- amorphous Ti0.7Si0.3O1.22N0.52 on GaN: dielectric-dependent PBE0 (remark: a learned potential made the glass) calculated insulator gap 3.910 eV
- tetragonal InGaAs$_{2}$(112) [zincblende (110)]/tetragonal AlGaAs$_{2}$(112) [zincblende (110)], lattice match 2: r2SCAN+rVV10 work of separation 1.67 J/m², shortest distance across 2.43 Å, interface dipole -0.10 eV
- cubic TiN(100)/hexagonal BN(0001) contact: r2SCAN+rVV10 with HSE06 band edges (remark: this method failed a lab check: a barrier's change between two metals on one substrate) electron barrier 1.40 eV, hole barrier 4.12 eV
- CsCl-type TbMg(110)/orthorhombic GeSe(001): r2SCAN+rVV10 shortest distance across 2.62 Å, interface dipole -1.17 eV
- RhBi/H-terminated diamond(111) metal-semiconductor junction: r²SCAN interface energy -0.62 J/m²
- Pm-3n Cr3Si(100) on Ia-3 Lu2O3(100): r2SCAN+rVV10 with HSE06 band edges (remark: this method failed a lab check: a barrier's change between two metals on one substrate) electron barrier 1.71 eV, hole barrier 4.00 eV
- tetragonal Sn(100)/orthorhombic LaBO$_{3}$(011): r2SCAN+rVV10 (remark: this method failed a lab check: work of separation) work of separation 0.46 J/m²
- Pb/CdTe(001) metal-semiconductor junction: r²SCAN interface energy 0.30 J/m²